Simulation summary

crystal	case	method	remark	spin-up residual resistivity, up being parallel to the initial moments [micro-ohm cm]	channel-resolved ρ0, spin antiparallel to the initial moments [micro-ohm cm]
CoSi as a non-crystalline solid	melt-quenched, begun with parallel moments, atoms at rest	PBEsol + Kubo-Greenwood	this method missed its lab check on glasses; the true value may be far higher, owing to localization; a learned potential made the glass	560	570